First-principles data

a near-interface dangling-bond defect on a Si atom bonded to three O atoms, in SiO2 on the polar (0001)/(000-1) surfaces of 4H-SiC (4.6 Å into the amorphous SiO2 from interface 1, the Si face (0001) of 4H-SiC against SiO2) was studied in TASK (remark: one site in one model; one charge is only metastable; the same calculation in HSE06 missed its lab check), where its transition level above valence band of 4H-SiC (0/-1) equals 3.08 eV.